DFT results

crystal, space group, case, functional, remark, formation energy [eV per atom], experimental value
D024 Ni₃Ti, -, -, DFT (r2SCAN), -, -0.47, formation enthalpy = -0.36317 eV/atom (298 K)
InSb3STe5, Cm, -, rVV10, -, -0.18, -
Ga₃Zn₄Ti₄Zr₄Si, "I222, No. 23", -, PET-MAD-S 1.6 (machine-learned potential), -, -0.43, -
Cd3Zn3Te3SSe2, Cm, -, PET-OMat-S (machine-learned potential), -, -0.53, -
intermetallic Ti₅Cu, "Cmmm, No. 65", -, optB88-vdW, doubtful: it includes the strain energy of another functional's geometry, 0.01, -
intermetallic La₄RhPd, "P4/mcc, No. 124", -, hybrid DFT (HSE06), doubtful: it includes the strain energy of another functional's geometry, -0.58, -
Ca2Bi2SbPO8, Cm, -, DFT-PBEsol, -, -1.81, -
intermetallic TiNbPd₁₄, "Cmmm, No. 65", -, DFT (r2SCAN), -, -0.35, -
alpha-triniobium octabromide, -, "nanosheet, 1 layer", r2SCAN+D3(BJ)-ATM, -, -1.25, -
MnB3, C2/m, -, MACE-MPA-0 (machine-learned potential), -, -0.29, -
intermetallic Mg₃IrAu₂, "P4/mmm, No. 123", -, DFT-PBEsol, -, -0.48, -
intermetallic SrPt₄Ga₂, "P4₂/mnm, No. 136", -, OFR2, doubtful: it includes the strain energy of another functional's geometry, -0.76, -
Zr₁₂ON₃, "P312, No. 149", -, MACE-MPA-0 (machine-learned potential), -, -1.05, -
BiBa₆K₃Sb₂O₃, "C2/m, No. 12", -, optPBE-vdW, doubtful: it includes the strain energy of another functional's geometry, -1.64, -
PuPd2, Fd-3m, -, DFT-PBEsol, -, -0.65, -
ordered GaTe₀.₃₇₅Se₀.₆₂₅, "Cm, No. 8", "nanosheet, 1 layer", rVV10, -, -0.38, -